crystal	symmetry	method	real part ε_1 of the complex permittivity for 633 nm light	dielectric loss factor ε″ at 633 nm wavelength
CaPdGa2	Cmcm	DFT-r2SCAN	-4.9	15